According to r²SCAN, monoclinic Ca2 O5 Ru1 (C2) (remark: the magnetic order is undecided) has a net spin moment of 0.00 μB per atom.
At the r2SCAN+U level, trigonal Fe8 Ni3 O18 Te1 (P3) shows a shear elastic modulus of 86 GPa and a Young modulus of 226 GPa.
At the r2SCAN+U level, orthorhombic Hf1 Ni2 O4 (Cmmm) shows an E_form of -2.13 eV atom⁻¹.
At the HSE06 level, trigonal Ba1 K1 La1 O9 Re1 Ti2 (P3m1) shows an E_form of -2.81 eV atom⁻¹.
At the r²SCAN level, BeGeO3 (R-3c) shows a shear elastic modulus of 155 GPa and a Young modulus of 385 GPa.
According to r2SCAN+rVV10, trigonal Cr2 Ge1 Te3 (P-3) has a calculated band gap of 0.00 eV.
According to r²SCAN, monoclinic Ga1 Mo1 O2 (P2_1/m) (spin-unpolarized) has an atomic volume of 12.2 A^3/atom.
At the r²SCAN level, tetragonal O4 Ru1 Ti1 (P-42_1m) shows a D_calc of 5.63 g/cm3, an energy above the lowest-energy combination of other phases of 17 meV atom⁻¹, an atomization energy per atom of 5.97 eV atom⁻¹ and an electronic density of states at the Fermi level N(E_F) of 0.20 per eV per atom.